Calculated properties

compound & space group & functional & remark & critical temperature for antiferromagnetic order [K] & magnetic transition temperature from mean-field theory (MFT) [K] & paramagnetic Curie temperature θp [K] & width of the magnon spectrum [meV] & max. magnon speed [km s⁻¹] \\
\hline
ScCo4Al3 & No. 123 & r2SCAN & The state that began with all its spins parallel has moments of quite other sizes, and lies 25 meV per spin above this order in r2SCAN, which is far less than in the model. So its spins don't follow the model, and none of these values can be relied on & 194 & 274 & -405 & 546 & 250 \\